Computed values

r2SCAN+rVV10 on r2SCAN geometries predicts that one impact of a neutral 25 eV Ar atom on p(2×2)-reconstructed Si(100) (initially bare, buckled dimers) after an uptake of 13.5 Cl atoms nm⁻² (incident along the normal, on a line that passes 1.76 Å from Cl 2.7 Å below the top and 1.50 Å from Si 7.7 Å below the top, slab at 0 K, at the moment of the greatest force on the projectile) (remark: not checked against measurements; one trajectory, not a mean) has a potential energy (relative to the slab at rest and the projectile far away) of 13.61 eV.